formula  case  method  remark  result
AlH(CH$_3$) on Al-terminated θ-CuAl$_2$(001) at a dmap precoverage of 2.2 per nm²  1.83 nm² cell, dmap: 1-dimethylamino-2-propoxide  RPBE//rev-vdW-DF2  the same calculation in rev-vdW-DF2 missed its lab check on clean surfaces; the surface itself rearranges  reaction energy for formation from Al(s) and CH$_4$(g) 0.48 eV
CH$_3$O on acac-precovered Ru(10$\bar{1}$5) (1.8 acac/nm²)  1.69 nm² cell, acac: acetylacetonate  r2SCAN+rVV10//rev-vdW-DF2  the same calculation in rev-vdW-DF2 missed its lab check on clean surfaces  formation energy w.r.t. CH$_4$(g) + H$_2$O(g) + H$_2$(g) -0.34 eV
interstitial H near the interface of SiO2 on the polar faces of Al0.25Ga0.75N  1.5 Å into the amorphous SiO2 from interface 1, the metal face, (0001), of Al0.25Ga0.75N against SiO2, bonded to 1 O at charge +1, bonded to 1 Ga at charge -1, Fermi level at the VBM of Al0.25Ga0.75N, against H2 molecules  HSE06  one site in one model; the H stays a proton, with its electrons on the stack's own atoms; not checked against measurements  defect formation energy in charge state 0 0.97 eV
In vacancy near the interface of Al$_2$O$_3$ on an In-terminated InP(001) surface  0.2 Å into the InP from interface 1, the upper cation-terminated (001) face of InP against Al2O3, at a site bonded to 3 O + 2 P, Fermi level at the VBM of InP, against tetragonal In  HISS  one site in one model; includes a wider rearrangement of the stack; a hybrid's energy for a metal is a doubtful reference; not checked against measurements  defect formation energy in charge state +3 -0.47 eV; defect formation energy in charge state 0 5.10 eV
SiH$_3$SiHSiH$_3$ on Co/Si-terminated CoSi(100) with preadsorbed Cp (1.9 nm⁻²)  periodic surface cell of 1.56 square nanometres  rev-vdW-DF2  this method missed its lab check on clean surfaces  E$_{form}$ using SiH$_4$ gas and H$_2$ gas as references -3.19 eV
OH adsorbed on the Ir(211) surface with 1.6 preadsorbed EtCp ligands per nm²  periodic surface cell of 1.82 square nanometres  r2SCAN+rVV10//rev-vdW-DF2  the same calculation in rev-vdW-DF2 missed its lab check on clean surfaces  E$_{form}$ using H$_2$O gas and H$_2$ gas as references -0.75 eV
Al(CH3)Cp adsorbed on Al/Ru-terminated RuAl(110)  -  optB88-vdW//rev-vdW-DF2  the same calculation in rev-vdW-DF2 missed its lab check; an adsorbate's ring lies on the surface, and has nearly left its metal; some starts fell apart, so it may be short-lived  energy of formation from Al(s), CH$_4$(g) and H$_2$(g) 3.70 eV
SiH$_3$SiHSiH$_3$ adsorbate on the Si termination of NbSi$_2$(10$\bar{1}$2) with an existing CH$_3$ adlayer (7.8 CH$_3$ nm⁻²)  periodic surface cell of 1.53 square nanometres  r2SCAN+rVV10//rev-vdW-DF2  the same calculation in rev-vdW-DF2 missed its lab check on clean surfaces; the surface itself rearranges; the layer rearranges into a higher form than its reference, and a lower one may exist; an adsorbed state may be short-lived; may include a further rebuilding of the surface  E$_{form}$ using SiH$_4$ gas and H$_2$ gas as references 0.81 eV; shift in adsorption energy vs. the clean surface (positive if weaker) 2.52 eV